| Crystal | Space group | Method | Formation energy [eV/atom] |
|---|---|---|---|
| Ta4IrRuAl6 | P-3m1, #164 | MACE-MPA-0 (machine-learned potential) | -0.50 |